Simulation summary

Formula; System; Theory; Remark; Result
slab model of the tetragonal HfO2 (100) surface (P42/nmc, free-standing, 8 cation layers); indexing cell 3.6 Å × 3.6 Å × 5.2 Å, H2O uptake of 5 per 37 Å² per side; r²SCAN+rVV10; "not checked against measurements; it may have no barrier to the lower form; some molecules are loosely bound and turn easily; sensitive to the arrangement of H; only metastable; the k-mesh can miss a band edge"; electron affinity measured from the bulk EC to the mean of the two surface vacuum levels 1.02 eV
hydrogenated a-SiC containing 42 atom % H (Si40C44H60 supercell); reaction Si-CH3 + H2O → Si-OH + CH4 of one molecule with one Si-CH3 bond, at one 1.88 Å bond picked for a low transition state, with the attacked Si bonded to 2 C and 2 Si, and the leaving C to 3 H and 1 Si at angles of 108°, 109° and 114° to the bond; r²SCAN+rVV10; "barely checked against measurements; the glass is a bond-switching model; probably about 0.2 eV too low, to judge by coupled cluster on molecules"; "energy of the transition state with respect to the separated reactants (free molecule and glass) 1.56 eV; ΔE‡ relative to the molecule's lowest minimum beside the bond 1.75 eV"
interstitial N at the Σ3 (112)[1-10] symmetric tilt grain boundary in CsCl-type NiAl; one solute atom per 0.80 nm²; RPBE; not checked against measurements; change in Griffith work of interfacial separation per solute atom (Rice-Wang, negative if embrittling), solute at the energetically preferred site on either fracture surface -1.12 eV
B4 ZnO; magnesium at the zinc position (MgZn), defect conc. 1E20/cm³, charge 0; HSE06 (partly with r²SCAN force constants) + T-matrix and Boltzmann transport; the same calculation in r2SCAN missed its lab check; "mean rate of pure mass-difference scattering of phonons by defects at 1.5 THz 0.28 ns⁻¹; mean rate of pure mass-difference scattering of phonons by defects at 2 THz 0.86 ns⁻¹; mean rate of pure mass-difference scattering of phonons by defects at 3 THz 6.3 ns⁻¹; mean rate of pure mass-difference scattering of phonons by defects at 4 THz 21 ns⁻¹"